Simulation summary

With DFT (LDA), we obtain for a substitutional Nb impurity at the Ge site (Nb$_{\mathrm{Ge}}$) in α-cristobalite germanium oxide (substitution level 1/8) (remark: doubtful: it includes the strain energy of another functional's geometry) a substitution energy of -1.74 eV.
With PET-OMAD-S (machine-learned potential), we obtain for a substitutional Sb impurity at the Sn site (Sb$_{\mathrm{Sn}}$) (site 1 of 2) in Sn$_3$AgPd$_{12}$ [P4/mmm] (substitution level 1/6) a substitution energy of 0.42 eV.